DFT results

According to MEAM (force field), A15 PtV3 ([110] axis strained uniaxially by -0.75%) has an E(ε) − E(0) of 0.327 meV atom⁻¹ and a longitudinal stress in uniaxial tension (+) or compression (−) of -1.000 GPa.
At the GFN1-xTB (tight binding) level, hexagonal boron nitride (strained +3.6% in shear between [11-20] and [0001]) shows an E(ε) − E(0) of 0.012 meV atom⁻¹ and a shear stress of 0.013 GPa.
At the DFT (PBEsol) level, In7P2As2Sb3 [R3m] ([0001] axis strained uniaxially by +1.2%) shows an E(ε) − E(0) of 1.077 meV atom⁻¹ and a longitudinal stress in uniaxial tension (+) or compression (−) of 0.960 GPa.
At the r2SCAN+D3(BJ) level, rhombohedral Bi2Te3 [R-3m] (+3% uniaxial strain along [11-20]) shows an E(ε) − E(0) of 4.711 meV atom⁻¹ and a longitudinal stress in uniaxial tension (+) or compression (−) of 1.429 GPa.
According to optB88-vdW, WMoPt4 [P4/mmm] (+2.4% uniaxial strain along [001]) (remark: doubtful) has an E(ε) − E(0) of 7.759 meV atom⁻¹.
According to PET-OMat-S+D3(BJ) (machine-learned potential), Al3Ga3TeSe2S3 [P31m] ((0001) biaxial strain, ε = +1%) has an E(ε) − E(0) of 1.747 meV atom⁻¹ and a direction-averaged in-plane stress σ_ip (positive for tension) of 1.169 GPa.
At the PET-OMat-S (machine-learned potential) level, GaAl3PAs3 [Amm2] (+1.5% biaxial strain in the (001) plane) shows an E(ε) − E(0) of 3.461 meV atom⁻¹ and a direction-averaged in-plane stress σ_ip (positive for tension) of 1.589 GPa.
According to MACE-MPA-0+D3(BJ) (machine-learned potential), HgCd5Se4Te2 [P3m1] ([11-20] axis strained uniaxially by +4.5%) has an E(ε) − E(0) of 5.906 meV atom⁻¹ and a longitudinal stress in uniaxial tension (+) or compression (−) of 1.324 GPa.
At the DFT (PBEsol) level, LaScTa2O8 [C2] (-3% biaxial strain in the (100) plane, other dimensions held) shows an E(ε) − E(0) of 28.11 meV atom⁻¹ and a direction-averaged in-plane stress σ_ip (positive for tension) of -13.12 GPa.
At the MEAM (force field) level, NiV4 [C2/m] ((001) biaxial strain, ε = -3%) shows an E(ε) − E(0) of 23.20 meV atom⁻¹ and a direction-averaged in-plane stress σ_ip (positive for tension) of -9.622 GPa.
According to MACE-MPA-0 (machine-learned potential), NiRu2W [P4/mmm] ([001] axis strained uniaxially by +2%) has an E(ε) − E(0) of 3.420 meV atom⁻¹ and a longitudinal stress in uniaxial tension (+) or compression (−) of 4.077 GPa.
According to DFT (PBEsol), zircon-type ZrSiO4 ((110) biaxial strain, ε = +1.5%) has an E(ε) − E(0) of 4.777 meV atom⁻¹ and a direction-averaged in-plane stress σ_ip (positive for tension) of 4.637 GPa.
At the optB86b-vdW level, silver ((111) biaxial strain, ε = -1.5%) (remark: doubtful) shows an E(ε) − E(0) of 4.870 meV atom⁻¹.
According to DFT (r2SCAN), Sn2CaSe3 [Immm] (strained +2.25% in shear between [001] and [010]) (remark: doubtful: the cell may not be fully relaxed) has an E(ε) − E(0) of 0.783 meV atom⁻¹ and a shear stress of 0.425 GPa.
According to rev-vdW-DF2, SnGaKS4 [I-4] ((001) biaxial strain, ε = -1.5%) has an E(ε) − E(0) of 1.609 meV atom⁻¹ and a direction-averaged in-plane stress σ_ip (positive for tension) of -0.613 GPa.
At the DFT (r2SCAN) level, Ca3SrTe2S2 [Cmmm] ((001) biaxial strain, ε = +1.5%) shows an E(ε) − E(0) of 3.781 meV atom⁻¹ and a direction-averaged in-plane stress σ_ip (positive for tension) of 1.355 GPa.